Simulation summary

DD-RSH-CAM + a hydrogenic model with r²SCAN's band mass predicts that interstitial Cu in α-Ga2O3 (R-3c) (remark: a lower state may be missing; less sure for a partly filled d or f shell; the host's gap may be too wide; this method missed its lab check) has a (+1/0) donor level above the valence band of 5.89 eV and a donor ionization energy (+1/0) of 0.02 eV. rev-vdW-DF2 gives the band of the Si-H stretch of SiH bonded to C and two Cl (one mode per cell) at the reacting site after the step SiH2Cl2(g) → SiHCl2* + H* (at the two atoms of one dimer (bare Si and bare C)) on clean Si(001)-2×1 (2.4 nm² cell) (remark: the product may have lower forms) a mean bond distance of the stretching bonds of 1.493 Å. optB88-vdW//rev-vdW-DF2 gives H2 adsorbed on CH-precovered Ir(111) with 7.8 CH per nm² (surface cell area 1.03 nm²) (remark: the same calculation in rev-vdW-DF2 missed its lab check on clean surfaces) an energy of adsorption (negative = exothermic) of -0.16 eV and a ΔE_ads relative to the clean surface (positive = weaker adsorption) of -0.10 eV. r2SCAN gives a Zn atom (bonded to 4 O; 3.05 Å from the defect) at an O vacancy holding one H (charge -1; as H on metal; the missing O was bonded to 2 In and 2 Zn; nearest metals In at 1.3 Å, In at 1.7 Å, In at 2.8 Å, Zn at 3.8 Å and Ga at 3.8 Å) in amorphous 3:1:2 indium-gallium-zinc oxide (remark: such values missed their lab check; a learned potential made the glass; metals trap two of the electrons, and in HSE06 such forms are almost never as stable as charge +1) a ⁶⁷Zn NMR quadrupolar coupling parameter C_Q of 15.9 MHz and an EFG asymmetry parameter η of 0.45. HSE06 at r²SCAN's lattice predicts that the fluorine–oxygen complex (F_i–O_i) in zinc-blende SiGe (an ordered alloy, charge -1, Cs symmetry, local vibrational mode: the 3rd highest of 7 found about its light atoms, mainly a stretch of Si-F) (remark: the defect has a further local mode, which wasn't calculated) has a harmonic wavenumber for a supercell of 64 lattice sites with single-k-point sampling of 464 1/cm. rev-vdW-DF2//r²SCAN+rVV10 gives the reaction O-SiMe2(NMe2)* + O → O-SiMe(NMe2)(CH2)* + OH (hydrogen abstraction by a radical; following O-H* + SiMe2(NMe2)2 → O-SiMe2(NMe2)* + HNMe2; the grafted Si is bonded to one O of the surface) on alpha-cristobalite SiO2 (101) surface, single silanol coverage 4.9 /nm² (1.63 nm² surface cell) (remark: not checked against measurements) an overall reaction energy, from separated reactants to separated products of 0.08 eV and an E_rxn at the most stable site found (separated products vs. separated reactants) of -0.14 eV. r²SCAN + transition-state theory gives H_i in a-In-Ga-O (In:Ga = 1:5) (simulation cell of 180 atoms, sample ID 5) (remark: a learned potential made the glass; the activation energy is too high, to judge by measurements) a log₁₀(D / cm² s⁻¹) in charge state +1 at 100 °C of -16.7, a log₁₀(D / cm² s⁻¹) in charge state +1 at 200 °C of -13.7, a log₁₀(D / cm² s⁻¹) in charge state +1 at 300 °C of -11.7 and a log₁₀(D / cm² s⁻¹) in charge state +1 at 400 °C of -10.3. a collision-limit estimate on ωB97M(2)//PBE0-D3(BJ) gives the gas-phase reaction P(OEt)3 → P(OEt)2 + OEt (remark: not checked against measurements) a log₁₀ of the upper-bound high-pressure-limit rate coefficient in s⁻¹ at 200 °C of -22.3, a log₁₀ of the upper-bound high-pressure-limit rate coefficient in s⁻¹ at 300 °C of -14.8 and a log₁₀ of the upper-bound high-pressure-limit rate coefficient in s⁻¹ at 400 °C of -9.4. PBE0-D3(BJ)//ωB97X-D3(BJ) gives the gas-phase reaction HCl + Si(OCH3)(OSiH3)3 → CH3OH + SiCl(OSiH3)3 (second reactant: a molecular model of a methoxy group; surface modeled: silica) (remark: not checked against measurements) an enthalpy of reaction at 298 K of 13.2 kJ mol⁻¹. binary-encounter-Bethe (BEB) theory on Hartree-Fock orbitals with an ωB97M-V threshold predicts that gaseous VCl (name: vanadium monochloride) (remark: not checked against measurements; its ionization threshold is unsure; Hartree-Fock's electronic state may differ from DFT's) has a total ionization cross section at an incident electron energy of 50 eV of 7.32 Å², a total ionization cross section at an incident electron energy of 70 eV of 7.41 Å², a total ionization cross section at an incident electron energy of 100 eV of 7.04 Å², a total ionization cross section at an incident electron energy of 200 eV of 5.50 Å², a total ionization cross section at an incident electron energy of 500 eV of 3.24 Å² and a total ionization cross section at an incident electron energy of 1000 eV of 1.98 Å². ωB97M-V//ωB97X-D3(BJ) predicts that the gas-phase dissociative electron attachment e⁻ + SiCl2(OtBu) → SiCl(OtBu)⁻ + Cl (remark: not checked against measurements) has a thermochemical threshold at 0 K of 2.31 eV. r²SCAN+rVV10 predicts that rutile TiO2 with 2 Al for Ti and 1 O vacancy in 8 formula units (lowest arrangement found, (110) film at +2% biaxial strain, space group Cm) (remark: not checked against measurements) has a Ti effective coordination number of 5.3, a max. Ti displacement from ideal site of 0.42 Å and a max. O displacement from ideal site of 0.30 Å.